Simulation summary

r2SCAN meta-GGA predicts that an Au atom occupying an Al lattice site in cubic NiAl (Pm-3m) has a Bader charge on Au of -1.12 e, a local magnetic moment on Au of 0.0 μ_B, a relaxation volume of 4.8 Å^3, a closest Au-Ni contact of 2.61 Å and a closest Au-Al contact of 2.82 Å. RPBE + defect scattering theory predicts that a Co atom occupying a Si lattice site in orthorhombic TiSi₂ (Fddd) (lattice parameters ordered a < b < c) (remark: not checked against measurements; it's magnetic in only some functionals) has a Δρ0,avg/c in the dilute limit of 27.5 μΩ cm per at.%.